We ran LAK on r2SCAN geometries on a Ga atom (bonded to 4 O; 3.81 Å from the defect) at an O vacancy holding one H (charge +1; as H on metal; the missing O was bonded to 2 Ga and 1 Zn; nearest metals Ga at 1.7 Å, Ga at 1.8 Å, Zn at 3.4 Å, Ga at 3.9 Å and In at 3.9 Å) in low-density amorphous InGaZnO4 (5.24 g/cm³) (remark: such values missed their lab check; a learned potential made the glass) and found that its NQCC C_Q for Ga-71 is -7.6 MHz.